Computed values

Q: What does HSE06 on r²SCAN+rVV10 geometries give for TiO2:Ge (α-PbO2 structure, 6 Ge_Ti in the 8-f.u. cell) (disorder modeled by one quasirandom supercell at zero stress) (remark: the same calculation in r2SCAN+rVV10 missed its lab check; these methods wrongly put other TiO2 phases below rutile; the α-PbO2-type cell's phonons weren't tested)?
A: The total energy with respect to the rutile phase is 47.4 meV per formula unit.